Calculated properties

crystal	theory	remark	adsorption energy (negative if bound) [eV]	formation energy (against Mo(s), HCl(g), H2O(g) and H2(g)) [eV]
MoOCl2(ads) on the mixed Mo–Si termination of tetragonal MoSi2(110)	rev-vdW-DF2	this method missed its lab check	-4.58	-3.50